First-principles data

Calculations on SrMgIn2Ga2 (P-3m1) with HSE06 (remark: doubtful: it includes the strain energy of another functional's geometry) yield a heat of formation of -0.29 eV atom⁻¹. With PET-OMat-S (machine-learned potential), we obtain for Ag3Cl5 (C2/m) (remark: doubtful: it relaxed to a cell whose proportions differ from the given one's by over 8%) a heat of formation of -0.59 eV atom⁻¹. With MACE-MPA-0 (machine-learned potential), we obtain for Y3Cu4Ge4 (Immm) a heat of formation of -0.65 eV atom⁻¹. Calculations on CeNiAlGa3 (Cmcm, orthorhombic) with MACE-MPA-0 (machine-learned potential) yield a heat of formation of -0.54 eV atom⁻¹. Calculations on Ba4CuAuAs2 (P4/mmm, tetragonal) with PET-OMat-S (machine-learned potential) yield a heat of formation of -0.75 eV atom⁻¹. Calculations on TaRuP (Pnma) with HSE06 (remark: doubtful: it includes the strain energy of another functional's geometry) yield a heat of formation of -0.99 eV atom⁻¹. With PBEsol, we obtain for Co2CuAl4 (C2/m, monoclinic) a heat of formation of -0.17 eV atom⁻¹. Calculations on RuCuAl2 (P4/mmm) with HSE06 yield a heat of formation of -0.65 eV atom⁻¹. Calculations on Al2B3As3Sb2 (Imm2) with r2SCAN yield a heat of formation of 0.11 eV atom⁻¹. Calculations on VNiSi (P6_3/mmc, hexagonal) with r2SCAN yield a heat of formation of -0.50 eV atom⁻¹. With PBEsol, we obtain for RuCo2Ni (Cm) a heat of formation of 0.13 eV atom⁻¹. Calculations on CaPt2GaPb (P4/nmm, tetragonal) with SOGGA yield a heat of formation of -0.55 eV atom⁻¹. Calculations on V2CoNi3 (P4/mmm, tetragonal) with r2SCAN yield a heat of formation of -0.12 eV atom⁻¹. With r2SCAN, we obtain for Sc3SiCP2N (Pm, monoclinic) a heat of formation of -1.07 eV atom⁻¹. With BEEF-vdW, we obtain for TaV3Ir2Co4 (Pmn2_1, orthorhombic) (remark: doubtful: it includes the strain energy of another functional's geometry) a heat of formation of -0.24 eV atom⁻¹. Calculations on Ba2SH2 (I4/mmm, tetragonal) with LAK yield a heat of formation of -1.30 eV atom⁻¹. Calculations on Hg3STe2 (C2, monoclinic) (C2-ordered, unlike-pair fraction 48%) with MACE-MPA-0 (machine-learned potential) yield a heat of formation of -0.12 eV atom⁻¹. With r2SCAN, we obtain for LaCdGa (P63/mmc) a heat of formation of -0.57 eV atom⁻¹. With r2SCAN+rVV10, we obtain for SrIr3In2 (P6/mmm) (remark: doubtful: it includes the strain energy of another functional's geometry) a heat of formation of -0.24 eV atom⁻¹. With HSE06, we obtain for Ge3PO4F3 (R3, rhombohedral) (remark: doubtful: it includes the strain energy of another functional's geometry) a heat of formation of -1.95 eV atom⁻¹. Calculations on Ti2MnPt2CuMg2 (P-4m2, tetragonal) with MACE-MPA-0 (machine-learned potential) yield a heat of formation of -0.49 eV atom⁻¹. Calculations on V2MoSi2 (P4/mbm) with PBEsol yield a heat of formation of -0.49 eV atom⁻¹. With PBEsol, we obtain for BaVSSe2 (Amm2, orthorhombic) (FM ordering) a heat of formation of -1.30 eV atom⁻¹. Calculations on Co5Ni3Pd2 (Amm2, orthorhombic) with r2SCAN (remark: doubtful: it includes the strain energy of another functional's geometry) yield a heat of formation of 0.06 eV atom⁻¹.